Calculated properties

[r2SCAN meta-GGA] Mn2Ga3 (P4/m, No. 83): ΔE_f = -0.16 eV/atom
[PET-MAD-S 1.6 (machine-learned potential)] Ca2AlF8 (C2/m, No. 12): ΔE_f = -3.69 eV/atom
[PET-MAD-S 1.6 (machine-learned potential)] Ti5Nb4 (Fmmm, No. 69) (remark: doubtful: it relaxed to a cell whose proportions differ from the given one's by over 8%): ΔE_f = 0.07 eV/atom
[DFT-LDA] TaSn2 (Fddd, No. 70) (remark: doubtful: it includes the strain energy of another functional's geometry): ΔE_f = -0.06 eV/atom
[rVV10] NbGeTe4 (Cmc21, No. 36): ΔE_f = -0.19 eV/atom
[DFT-LDA] Ag2ZnCoTeO6 (C2) (remark: doubtful: it includes the strain energy of another functional's geometry): ΔE_f = -0.97 eV/atom
[DFT (PBEsol)] Ba4SnSi3Ge4 (P1): ΔE_f = -0.49 eV/atom
[r2SCAN meta-GGA] Ag3Rh3Co6Al4 (Cm, No. 8): ΔE_f = -0.16 eV/atom
[SevenNet-l3i5 (machine-learned potential)] Hf4Zr3Ti (Pmn21, No. 31): ΔE_f = 0.01 eV/atom
[r2SCAN+SOC] La2Sc3 (R-3m, No. 166) (remark: doubtful: it includes the strain energy of another functional's geometry): ΔE_f = 0.08 eV/atom
[DFT (PBEsol)] TiV3In2 (Amm2, No. 38): ΔE_f = 0.01 eV/atom
[PET-MAD-S 1.6 (machine-learned potential)] ScPo (scandium polonide) (P63/mmc, No. 194): ΔE_f = -0.80 eV/atom
[DFT-LDA] Hf2NiGe2 (C2/m, No. 12) (remark: doubtful: it includes the strain energy of another functional's geometry): ΔE_f = -0.76 eV/atom
[MS-PBEl] Cd4I5Br3 (Pm, No. 6) (remark: doubtful: it includes the strain energy of another functional's geometry): ΔE_f = -0.68 eV/atom
[rVV10] ZrSn2S2Se4 (Cm, No. 8), 2D slab, 1L: ΔE_f = -0.59 eV/atom
[DFT (PBEsol)] half-Heusler CePtBi: ΔE_f = -0.87 eV/atom